Calculated properties

HfZrGe₂O₈ (#82) by WC => electron effective mass m* 0.79 mₑ